nickel iron selenide NiFe2Se4 (C2/m), biaxial ε_∥ = -2.25%, (001) plane; r2SCAN; density of states within about 0.2 eV of the Fermi energy 0.541 states/eV per atom; spin polarisation in the vicinity of the Fermi level 4.78 %; largest local spin magnetic moment μ_spin 2.798 μ_B; strain energy 6.523 meV/atom; mean in-plane stress (negative in compression) -2.637 GPa
Nb-Ir-Ga-Bi compound Nb2Ir2GaBi (I-42d), cell parameters taken from Nb2Co2GaBi; HSE12s; elastic-constant Debye temperature T_D 346.8 K
C10H8Br2Cl2N2Pt (P-1), at p = 2 GPa; r²SCANh; calculated minimum direct band gap 2.865 eV
Ba2Sr4N3H3 (C2/m), biaxial ε_∥ = +0.5%, (010) plane; r²SCAN+rVV10; volume 20.4 Å^3/atom
Ce-Zn-Cd compound CeZnCd (P63/mmc); SevenNet-l3i5 (machine-learned potential); volume 22.9 Å^3/atom
ilmenite NiTiO3, at p = 8 GPa; WC; largest local spin magnetic moment μ_spin 1.510 μ_B [experiment: NiTiO3 (R-3) at ambient pressure: ordered moment = 2.3 μB (for Ni, neutron diffraction)]
B2 CoGa; r²SCAN-L (remark: doubtful: the average over energy may be far from the value at the Fermi level itself, and can even change the other way); density of states within about 0.2 eV of the Fermi energy 0.690 states/eV per atom
scandium gallium nitride Sc5Ga3N8 (C222); TASK; optical transition energy (median) 6.696 eV